DFT results

Zr2Sn3S5Se5 (P3m1), neutral Zr vacancy (next to 6 S), 45-atom cell, from the pure elements; HSE06+D3(BJ) (remark: doubtful: it includes the strain energy of another functional's geometry); ΔE$_{f}$: 9.44 eV
SrRh$_{6}$SbAs$_{3}$ (P$\bar{6}$m2), neutral interstitial Sr (Sr$_\text{i}$), 33-atom cell, μ$_{i}$ = μ$_{i}$(pure element); DFT (PBEsol); ΔE$_{f}$: 5.94 eV
Hf$_{6}$NbSn$_{2}$ (P31m), neutral antisite Nb on the Hf sublattice (Nb$_\text{Hf}$) (11-fold site), 27-atom cell, μ$_{i}$ = μ$_{i}$(pure element); r2SCAN meta-GGA; ΔE$_{f}$: 0.78 eV
Ga$_{2}$AlTe$_{3}$ (C2/m), neutral vacancy on the Te sublattice (V$_\text{Te}$) (next to 3 Ga), 36-atom cell, μ$_{i}$ = μ$_{i}$(pure element); optB86b-vdW (remark: doubtful: it includes the strain energy of another functional's geometry); ΔE$_{f}$: 2.21 eV
Ti$_{6}$CoGa$_{2}$ (P$\bar{6}$2m), neutral interstitial H (H$_\text{i}$), 27-atom cell, μ$_{i}$ = μ$_{i}$(pure element); HSE06 hybrid DFT (remark: doubtful: it includes the strain energy of another functional's geometry); ΔE$_{f}$: -0.79 eV
SrAu4Sb (F-43m), neutral O interstitial, 24-atom cell, from the pure elements; MACE-MPA-0 (machine-learned potential); ΔE$_{f}$: -1.35 eV
LaRuRhAs2 (I-4m2), neutral Ru interstitial, 25-atom cell, from the pure elements; r2SCAN-L (remark: doubtful: it includes the strain energy of another functional's geometry); ΔE$_{f}$: 2.04 eV
V$_{5}$B$_{2}$P (I4/mcm), neutral interstitial H (H$_\text{i}$), 32-atom cell, μ$_{i}$ = μ$_{i}$(pure element); vdW-DF-cx (remark: doubtful: it includes the strain energy of another functional's geometry); ΔE$_{f}$: -0.60 eV
Pb$_{7}$S$_{2}$Se$_{2}$Te$_{3}$ (C2/m), neutral vacancy on the Pb sublattice (V$_\text{Pb}$) (site 1 of 4), 42-atom cell, μ$_{i}$ = μ$_{i}$(pure element); SCAN+rVV10 (remark: doubtful: it includes the strain energy of another functional's geometry); ΔE$_{f}$: 2.27 eV
Sr$_{3}$LaFe$_{4}$O$_{12}$ (Im$\bar{3}$m), neutral interstitial C (C$_\text{i}$), 40-atom cell, μ$_{i}$ = μ$_{i}$(pure element); r2SCAN+rVV10 (remark: doubtful: it includes the strain energy of another functional's geometry); ΔE$_{f}$: 2.46 eV
Ba$_{3}$CaRu$_{2}$O$_{9}$ (P6$_{3}$/mmc), neutral interstitial Ru (Ru$_\text{i}$), 30-atom cell, μ$_{i}$ = μ$_{i}$(pure element); r2SCAN meta-GGA (remark: not the ground state); ΔE$_{f}$: 3.24 eV
NbMo2Se2Te4 (P3m1), neutral Te vacancy (site 3 of 4), 36-atom cell, from the pure elements; PET-OMat-S (machine-learned potential) (remark: doubtful: it includes the strain energy of another functional's geometry); ΔE$_{f}$: 2.70 eV
cubic caesium manganese chloride, neutral vacancy on the Mn sublattice (V$_\text{Mn}$), 40-atom cell, μ$_{i}$ = μ$_{i}$(pure element); PET-OMat-S (machine-learned potential); ΔE$_{f}$: 1.10 eV
Ga$_{7}$PAs$_{2}$Sb$_{4}$ (Imm2), neutral vacancy on the Sb sublattice (V$_\text{Sb}$) (site 1 of 4), 28-atom cell, μ$_{i}$ = μ$_{i}$(pure element); DFT (PBEsol); ΔE$_{f}$: 2.44 eV
ZrRu$_{2}$Si$_{2}$ (I4/mmm), neutral vacancy on the Ru sublattice (V$_\text{Ru}$), 25-atom cell, μ$_{i}$ = μ$_{i}$(pure element); DFT-LDA (remark: doubtful: it includes the strain energy of another functional's geometry); ΔE$_{f}$: 2.16 eV
MgCd$_{4}$HgTe$_{6}$ (Cm), neutral vacancy on the Te sublattice (V$_\text{Te}$) (site 6 of 6), 36-atom cell, μ$_{i}$ = μ$_{i}$(pure element); PET-MAD-S 1.6 (machine-learned potential); ΔE$_{f}$: 2.11 eV
RaPdO2 (Cmcm), neutral O vacancy, 32-atom cell, from the pure elements; optPBE-vdW; ΔE$_{f}$: 2.75 eV
PdAu7 (Fm-3m), neutral Pd interstitial, 32-atom cell, Pd-rich; r2SCAN meta-GGA (remark: doubtful); ΔE$_{f}$: 3.66 eV
La$_{3}$RhPt$_{2}$In$_{3}$ (P31m), neutral vacancy on the In sublattice (V$_\text{In}$), 27-atom cell, μ$_{i}$ = μ$_{i}$(pure element); vdW-DF2 (remark: doubtful: it includes the strain energy of another functional's geometry); ΔE$_{f}$: 0.85 eV
trilithium tantalate (P2/c), neutral vacancy on the Li sublattice (V$_\text{Li}$) (site 6 of 6), 48-atom cell, μ$_{i}$ = μ$_{i}$(pure element); SCAN (remark: doubtful: it includes the strain energy of another functional's geometry); ΔE$_{f}$: 5.49 eV
TiPdGe (P$\bar{6}$m2), neutral antisite Ti on the Ge sublattice (Ti$_\text{Ge}$), 36-atom cell, μ$_{i}$ = μ$_{i}$(pure element); PET-OMat-S (machine-learned potential); ΔE$_{f}$: 1.56 eV
Ti$_{8}$C$_{4}$N$_{3}$O (R$\bar{3}$m), neutral vacancy on the Ti sublattice (V$_\text{Ti}$) (next to 3 C, 2 N and 1 O), 32-atom cell, μ$_{i}$ = μ$_{i}$(pure element); DFT (PBEsol); ΔE$_{f}$: 5.46 eV
BaCaAu2As2 (P-3m1), neutral Ca-on-Ba antisite, 24-atom cell, from the pure elements; HSE06 hybrid DFT (remark: doubtful: it includes the strain energy of another functional's geometry); ΔE$_{f}$: 0.63 eV
Mo$_{4}$S$_{3}$Se$_{2}$Te$_{3}$ (Pm), neutral antisite S on the Te sublattice (S$_\text{Te}$) (site 3 of 3), 24-atom cell, μ$_{i}$ = μ$_{i}$(pure element); r2SCAN+rVV10; ΔE$_{f}$: -1.03 eV